DFT results

Compound & Space group & System & Theory & Remark & Result \\
\hline
Ba3Sc4O9 & R-3m & interstitial Br & the study of a defect (r2SCAN, against HSE06's band edges) & - & defect's formation energy in mid-gap, under the growth that favours it 5.05 eV \\
Sr2MgGa3 & Cm & - & r²SCAN & - & magnetic moment 0.00 μB/atom \\
ZrPd6Zn & P4/mmm & (2 0 1) facet & r²SCAN & - & work function 4.55 eV \\
Mn2Pd3 & Cmmm & (1 1 1) facet & r²SCAN & - & surface energy 1.78 J/m2 \\
ZnIn2GeN4 & I-42m & - & r2SCANh & - & formation energy -0.18 eV/atom \\
Cu2ZnIn2S5 & Cm & As_S defect & the study of a defect (r2SCAN, against HSE06's band edges) & - & defect's formation energy in mid-gap, under the growth that favours it 0.76 eV \\
filled β-Mn-type Mo3Pt2N & - & (1 1 1) facet & r²SCAN & - & surface energy 2.70 J/m2 \\
Ra3LaO4 & C2/m & - & r²SCAN & - & bulk modulus 72 GPa \\
Ho2Co2Ga & Immm & (1 1 4) facet & r²SCAN & - & work function 3.33 eV \\
Li2PrGe2 & I4/mmm & (1 1 2) facet & r²SCAN & - & surface energy 0.94 J/m2 \\
CaBi3O6 & C2/c & (011) surface, atoms: as cut & r2SCAN+rVV10 & - & semilocal ionisation energy 5.94 eV; semilocal electron affinity 4.57 eV \\
La4S2Br3 & P-3m1 & - & r2SCAN+rVV10 & - & computed band gap 0.00 eV \\
Zr5NbC5 & C2/m & He_i defect & r²SCAN & - & binding energy of one added He atom -2.64 eV; volume that one added He atom takes up 3.0 Å³; change of the cell's net moment with one He atom added 0.00 μB \\
zinc-blende ZnSe & F-43m & - & the study of doping limits (r2SCAN, against HSE06's band edges) & - & n-type doping limit below the conduction-band bottom -0.15 eV; p-type doping limit above the valence-band top -0.47 eV; higher doping limit -0.15 eV \\
CaGa5 & P6/mmm & (10-12) surface & r2SCAN+rVV10 & - & surface energy 0.63 J/m2 \\
GaAlBi2 & I-42d & - & r2SCAN+rVV10 & - & bulk modulus 45 GPa \\
Mg2ZnN2 & I4/mmm & - & r²SCAN & - & density 3.97 g/cm³; energy above competing phases 62 meV/atom; cohesive energy 3.50 eV/atom \\
Lu2AuHg & Fm-3m & - & r²SCAN & - & magnetic moment 0.00 μB/atom \\
Ca2CoOsSi2 & P-4m2 & - & r²SCAN & - & bulk modulus 73 GPa \\
tetragonal indium sulphide & - & Sr_In defect & r2SCAN, against HSE06's band edges & - & defect's donor level, below the conduction-band bottom 1.21 eV; defect's acceptor level, above the valence-band top 0.67 eV; defect's deepest level, from the nearer band edge 0.67 eV \\
YCu4Al & Cmmm & - & r²SCAN & - & volume 15.1 Å³/atom \\
N-niobia & C2/m & Mg_i defect & a hydrogen-like model (on r2SCAN's band mass) & a hydrogen-like estimate & defect's donor level, below the conduction-band bottom 0.00 eV; defect's deepest level, from the nearer band edge 0.01 eV \\
discandium carbide (Sc2C) & P-3m1 & dilute-limit Nb incorporation & r²SCAN & - & heat of solution of Nb on Sc's site -0.08 eV; heat of solution of Nb on Sc's site at saturation 0.43 eV; change of volume by one atom of Nb on Sc's site -6.8 Å³; binding energy of Nb on Sc's site with a vacancy -0.58 eV \\
Na2CdSn & P63/mmc & - & optB86b-vdW & - & density 4.22 g/cm³; energy above competing phases -33 meV/atom; states at Fermi level 0.09 per eV per atom \\